{"formula": "NbPd8", "case": "(100) film, about 8 Å thick ({110} on the underlying cubic axes), with Ag for the outermost Pd", "xc": "PBEsol", "mean distance to the nearest neighbour [Å]": 2.667, "height between the outermost atoms [Å]": 7.146, "distance from a replaced site to the nearest atom of the rest of the film [Å]": 2.771}
{"formula": "CePd2Zn3", "sg": "P6/mmm", "case": "gallium incorporated on the zinc sublattice (GaZn), on 1 of 18 sublattice sites", "xc": "LDA", "density of states within about 0.4 eV of the Fermi level [states/eV per atom]": 1.930, "spin polarisation near the Fermi level [%]": 35.78, "net spin moment of the cell [μB]": 3.76, "largest spin moment on one atom [μB]": 0.526}